Within HISS, PdCd2Ga (space group #69) (in the unit cell of PdAu2Ga) is found to have a calculated band gap of 0.00 eV.
2H-AuAlO2 was studied in r2SCAN meta-GGA, where its calculated band gap equals 0.99 eV.
Within HISS, Li3CoO4 (space group #65) (in the unit cell of Li3IrO4) is found to have a calculated band gap of 1.17 eV.
CrGeF6 (space group #2) (in the unit cell of CuGeF6) was studied in DFT-LDA, where its calculated band gap equals 0.21 eV.
SrPt2GaAl (space group #119) was studied in rev-vdW-DF2, where its calculated band gap equals 0.00 eV.
MnFe2Pt (space group R-3m) (on the lattice of MnFe2Ni) was studied in HSE06 hybrid DFT, where its calculated band gap equals 0.00 eV.
InAl2PAs2 (space group I-4m2) was studied in HSE06 hybrid DFT, where its calculated band gap equals 2.03 eV.
NbOIBr (space group #1) was studied in HSE06+D3(BJ), where its calculated band gap equals 1.78 eV.